First-principles data

According to r2SCAN meta-GGA, an O atom (bonded to 2 In and 1 Ga; to 2 In, 1 Ga and 1 Zn without the defect; 3.15 Å from the defect) at an O vacancy (charge 0; the missing O was bonded to 2 Ga and 1 Zn; nearest metals Ga at 1.4 Å, Ga at 1.5 Å, Zn at 2.8 Å, In at 2.9 Å and In at 3.4 Å) in InGaZnO4 with an amorphous structure (remark: not checked against measurements; a learned potential made the glass; includes a lasting rearrangement of the glass; with the core hole its sign may differ) has an initial-state chemical shift of the O 1s binding energy from its mean in the defect-free film of -0.01 eV and an O 1s binding energy shift in the initial-state approximation, relative to the same atom without the defect of -0.55 eV.